{"formula": "acetic acid-assisted cleavage of the Si-Si bond in the Si model cluster Si(SiH₃)₂(OH)-SiH₃ by HF in water", "case": "3 further explicit waters, etchant at 1 mol/L, its parts already together, associative path", "xc": "LC-ωPBE-D3(BJ)/SMD//B3LYP-D4", "remark": "this method missed its lab check", "Gibbs energy change ΔG for forming the prereaction complex from the separated reactants at 25 °C [kJ/mol]": 22.4, "Gibbs free energy change at 25 °C from the separated reactants to transition state 1 (Si-F bond-forming step) [kJ/mol]": 70.3, "free energy ΔG of the reaction intermediate referenced to infinitely separated reactants (adduct, 25 °C) [kJ/mol]": 64.3, "ΔG(TS2) vs. separated reactants (Si-Si breaks, H transfer, 25 °C) [kJ/mol]": 101.4, "Gibbs free energy of the product complex relative to the separated reactants at 25 °C [kJ/mol]": -71.1}
{"formula": "amorphous SiO2 with 4.1 OH per nm²", "case": "O atom (in a molecule with no bond to the surface; bonded to H and P) of intact adsorbed BuPO3H2, coverage 0.69 per nm²", "xc": "PBEsol ΔSCF on r2SCAN+rVV10 geometries", "remark": "its lab check passed, but had no case like this; one small patch, and a learned potential made the glass; the surface is metastable, as it has a lower form", "E_B(O 1s) (adsorbate-free surface E_vac = 0, calibrated to one experimental line) [eV]": 539.44, "oxygen 1s core-electron binding energy shift (ΔCEBE) from the same level in the substrate [eV]": 1.28}
{"formula": "reaction step from AlH₃Cl* and MoOCl₃* to MoHOCl₃* and AlH₂Cl* on the Mo(110) facet", "xc": "optB88-vdW//rev-vdW-DF2", "remark": "this method puts whole depositions too far uphill; a bond is so stretched that an adsorbate may be little more than its pieces", "Δ_rE for separately adsorbed species [eV]": 0.03}
{"formula": "the gas-phase protolysis Al(CH3)2Cl + (CH3)2NNH2 → Al(CH3N(CH3)NH)(CH3)2 + HCl", "xc": "CCSD(T)//ωB97X-D3(BJ)", "reaction enthalpy ΔH_r (298 K) [kJ/mol]": 59.5}
{"formula": "AlMe2Cl adsorbed on chlorinated α-Al2O3(0001), with 5.1 terminal Cl and 5.1 bridging OH per nm²", "case": "coverage 0.73 per nm², intact", "xc": "RPBE-D3//r2SCAN+rVV10", "remark": "not checked against measurements; counts from the monomer, though the vapour can be largely dimers", "E_ads (negative for stable adsorption) [eV]": -0.56}
{"formula": "SiH₂CH₃ on the Si-terminated IrSi(011) surface (axes b < a < c)", "xc": "RPBE//rev-vdW-DF2", "remark": "the same calculation in rev-vdW-DF2 missed its lab check", "formation energy referenced to gas-phase CH₄, SiH₄ and H₂ [eV]": -0.58}
{"formula": "organosilicate glass (SiCOH) with CH2 as a quarter of its bridges (modelled as Si32C16O48H32)", "case": "one H2O molecule, at one cell's bottleneck, in a ring of 9 Si, 1 C and 8 O atoms, centred 2.16 Å from the nearest atom of the undisturbed glass, closest contact H to O 1.68 Å", "xc": "r2SCAN on r2SCAN+rVV10 geometries", "remark": "not checked against measurements; the glass is a bond-switching model", "permeation barrier (highest point on the lowest-barrier path through the glass, relative to the free gas) [eV]": 0.49, "diffusion energy barrier ΔE_diff (top of the easiest pathway through the glass, with the lowest-energy site as zero) [eV]": 0.87}
{"formula": "porous organosilicate glass (SiCOH) with two methyl groups to three Si (modelled as Si27C18O45H54)", "case": "reaction Si-O + HBr → Si-Br + H-O of one molecule with one Si-O bond, at one 1.62 Å bond picked as typical, with the attacked Si bonded to 4 O, and the leaving O to 2 Si at an angle of 141° to the bond", "xc": "r2SCAN+rVV10", "remark": "the glass is a bond-switching model; rough, as the saddle's unstable mode wasn't resolved", "ZPE of the transition state minus that of the free gas and the empty glass [eV]": 0.12}